DFT results

cubic RuSi(110) with a cubic Mg2Ge(110) overlayer, coincidence cell 4 by r2SCAN+rVV10 -> work of separation 2.42 J/m², shortest distance across 2.36 Å, interface dipole -1.42 eV
cubic ZnSe(110) with a CsCl-type PrCd(110) overlayer by r2SCAN+rVV10 (remark: this method failed a lab check: work of separation) -> work of separation 1.62 J/m²
orthorhombic BiF3(100) with a cubic TiRu(111) overlayer by r2SCAN+rVV10 (remark: this method failed a lab check: work of separation) -> work of separation 2.28 J/m²
hexagonal PrBr3(10-10) with a trigonal BaMg2As2(0001) overlayer by r2SCAN+rVV10 -> work of separation 0.299 J/m², shortest distance across 2.80 Å, interface dipole -0.362 eV
monoclinic ScAl3N4(010) [wurtzite (11-20)] with a trigonal SnSe2(0001) overlayer by r2SCAN+rVV10 -> work of separation 0.419 J/m², shortest distance across 2.79 Å, interface dipole 0.565 eV
C-type Dy2O3(110) with a tetragonal TaO2(100) overlayer by r2SCAN+rVV10 (remark: this method failed a lab check: work of separation) -> work of separation 1.32 J/m²
tetragonal Hf2Ge(112) with a tetragonal YSi2(103) overlayer by r2SCAN+rVV10 -> work of separation 2.81 J/m², shortest distance across 2.50 Å, contact potential 1.13 eV
monoclinic CuNbO3(110) with a tetragonal La2O2Te(101) overlayer by r2SCAN+rVV10 -> work of separation 0.956 J/m², shortest distance across 1.83 Å, interface dipole -2.21 eV